{"formula": "stibnite (Sb₂S₃)", "case": "Tiᵢ", "xc": "HSE06 hybrid DFT", "remark": "a lower state may be missing; less sure for a partly filled d or f shell; a charge may not be stable; the guest may have taken a host atom's site; this method missed its lab check", "transition level above valence band (0/-2) [eV]": 1.59, "transition level below conduction band (0/-2) [eV]": 0.25}
{"formula": "bilayer of GaSe-type GaInS2 (S-In-Ga-S from the bottom) on PtSe2 sliding from AbC AbbA to AbC BccB stacking", "case": "atomic planes listed from the bottom, A/B/C for anions, layers strained to share one in-plane unit cell", "xc": "optB86b-vdW", "remark": "not checked against measurements", "lattice constant [Å]": 3.717, "change in the electrostatic potential step (vacuum above minus below) [mV]": -73.2, "switchable 2D polarization (half the magnitude of the change in the vertical dipole per area) [pC/m]": 0.324}
{"formula": "amorphous In-Ga-O with In:Ga = 2:1", "case": "Ga atom (bonded to 4 O; to 5 O without the defect; 3.38 Å from the defect) at an O vacancy (charge 0; the missing O was bonded to 1 In and 2 Ga; nearest metals In at 1.5 Å, Ga at 1.9 Å, In at 3.2 Å, Ga at 3.2 Å and Ga at 3.4 Å)", "xc": "HSE06 on r2SCAN geometries", "remark": "such values missed their lab check; a learned potential made the glass; includes a lasting rearrangement of the glass; the sign means little, as η is near 1", "quadrupole coupling C_Q of ⁷¹Ga [MHz]": -19.8}
{"formula": "a-InGaZnO (In:Ga:Zn = 1:3:6)", "case": "Zn atom (bonded to 4 O; 3.38 Å from the defect) at interstitial H (charge -1; as a hydroxyl; nearest metals Zn at 2.4 Å, Ga at 2.4 Å, Ga at 2.6 Å, Ga at 2.8 Å and Zn at 3.1 Å)", "xc": "r2SCAN meta-GGA", "remark": "such values missed their lab check; a learned potential made the glass; metals trap two of the electrons, and in HSE06 such forms are almost never as stable as charge +1", "quadrupole coupling C_Q of ⁶⁷Zn [MHz]": -26.9, "field-gradient asymmetry η": 0.80}
{"formula": "(In, La)-codoped w-AlN with In on 12.5% and La on 12.5% of cation sites", "case": "zero stress, single Al₃₆In₆La₆N₄₈ SQS, homogeneous polarization switching via the nonpolar h-BN-like phase", "xc": "r2SCAN+rVV10", "remark": "this method missed its lab check; real films switch at far lower fields", "intrinsic coercive field from the path's steepest slope (forward) [MV/cm]": 31.7, "intrinsic coercive field from the path's steepest slope (backward) [MV/cm]": 30.7}
{"formula": "2H-MoS₂", "case": "N_{S}–N_{S} pair, 2H polytype, at the measured lattice, charge 0, D3h symmetry, local vibrational mode: the 3rd highest of 4, 2-fold degenerate", "xc": "r2SCAN meta-GGA", "remark": "the structure may be metastable in r2SCAN", "harmonic wavenumber [cm-1]": 654, "harmonic wavenumber (from the fewer displacements used to compare functionals) [cm-1]": 656, "harmonic wavenumber (¹⁵N in place of ¹⁴N at both of the defect's N) [cm-1]": 632}
{"formula": "gaseous SiCl2(OMe2)", "case": "name: dichloro(dimethyl ether)silicon", "xc": "binary-encounter-Bethe (BEB) theory on G0W0 levels//ωB97X-D3(BJ)", "remark": "not checked against measurements", "electron energy at the peak of the ionization cross section [eV]": 69}
{"formula": "bare hexagonal La2O3(0001)", "case": "surface O atom (bonded to 3 La, and to Hf of the adsorbate; 0.4 Å above the adsorbate-free surface's top heavy atom) beside intact adsorbed HfCl4, coverage 0.83 per nm²", "xc": "PBEsol ΔSCF on r2SCAN+rVV10 geometries", "remark": "its lab check passed, but had no case like this; the substrate's O line converged slowly; a little less sure, as it converged slowly", "core-level O 1s binding-energy shift (relative to the substrate's own line) [eV]": 1.79}